Simulation summary

[LAK on r2SCAN geometries] amorphous InGaZnO4, O atom (bonded to 2 In and 1 Ga; 3.48 Å from the defect) at an O vacancy holding one H (charge -1; as H on metal; the missing O was bonded to 2 Ga and 1 Zn; nearest metals In at 2.0 Å, In at 2.1 Å, In at 2.4 Å, Ga at 2.8 Å and Ga at 3.5 Å) (remark: such values missed their lab check; a learned potential made the glass; it may ionize in a larger cell; metals trap two of the electrons, and in HSE06 such forms are almost never as stable as charge +1): oxygen-17 quadrupolar coupling C_Q = 4.57 MHz